Calculated properties

When the (001) facet of Ca1 F1 N1 O1 Sr2 (space group Pnma, orthorhombic) is calculated with r²SCAN, the semilocal ionisation energy is 2.47 eV and the semilocal electron affinity is 0.17 eV.
We ran r²SCAN on the (001) facet of Ba3 O9 Ra1 Sr1 (space group I4mm, tetragonal) and found that its semilocal ionisation energy is 4.27 eV and its semilocal electron affinity is 1.88 eV.
When the (102) facet of F3 Pb1 (space group P4₂/m, tetragonal) is calculated with r2SCAN+rVV10, the semilocal ionisation energy is 8.52 eV and the semilocal electron affinity is 5.84 eV.
When the (801) facet of Bi2 F24 O8 Sn1 Zn13 (space group P2/m, monoclinic) is calculated with r2SCAN+rVV10, the semilocal ionisation energy is 8.12 eV and the semilocal electron affinity is 7.94 eV.
We ran r2SCAN+rVV10 on the (110) facet of F3 O4 S1 Sb1 (space group P2₁3, cubic) and found that its semilocal ionisation energy is 10.00 eV and its semilocal electron affinity is 5.79 eV.
We ran r2SCAN+rVV10 on the (110) facet of O4 Pb2 Ti1 (space group P4₂/mbc, tetragonal) (against: water) (remark: the crystal distorts in a learned potential) and found that its semilocal ionisation energy is 4.55 eV and its semilocal electron affinity is 2.55 eV.
We ran r2SCAN+rVV10 on the (101̄4) facet of Br14 H8 N2 S20 Th1 W6 (space group R3̄, rhombohedral) (against: water) and found that its semilocal ionisation energy is 5.62 eV and its semilocal electron affinity is 3.11 eV.
When the (0001) facet of Cr1 In1 Nb1 O7 (space group R3̄, rhombohedral) is calculated with r2SCAN+rVV10, the semilocal ionisation energy is 9.47 eV and the semilocal electron affinity is 7.02 eV.